DFT results

Calculations on monoclinic MoAl (#8) with HSE (remark: doubtful: it includes the strain energy of another functional's geometry) yield an E$_f$ of -0.1 eV/atom.

With HSEsol, we obtain for orthorhombic Al$_2$GaBAs$_4$ (#25) an orientationally averaged effective hole mass (harmonic average) of 0.220 m_e.

Calculations on tetragonal ordered Hf$_{0.25}$Ti$_{0.75}$ (#123) with OFR2 yield an atomic volume of 18 Å³ per atom.

Calculations on trigonal La$_2$Pt$_2$SbP (#156) with GGA-PBEsol yield an atomic volume of 23 Å³ per atom.